Simulation summary

| formula | space group | case | functional | remark | result |
|---|---|---|---|---|---|
| S2 Se4 Zr3 | No. 146 | +2% [0001] uniaxial strain, lateral dimensions fixed | GFN1-xTB (tight binding) | doubtful: it relaxed to a cell whose proportions differ from the given one's by over 8% | E(ε) − E(0) 1.467 meV atom⁻¹; uniaxial stress (tension positive) 0.965 GPa |
| A15 V$_3$Pt | - | biaxially strained by +2.4% in the (001) plane | r2SCAN | doubtful | E(ε) − E(0) 22.13 meV atom⁻¹ |
| B2 Ir2 La1 N1 | No. 139 | +1.6% [001] uniaxial strain, lateral dimensions fixed | SevenNet-0 (machine-learned potential) | - | E(ε) − E(0) 3.370 meV atom⁻¹; uniaxial stress (tension positive) 5.055 GPa |
| Bi1 K2 S4 Y1 | No. 10 | under uniaxial strain of +1.5% in the [100] direction | r2SCAN+D3(BJ) | - | E(ε) − E(0) 1.404 meV atom⁻¹; uniaxial stress (tension positive) 1.157 GPa |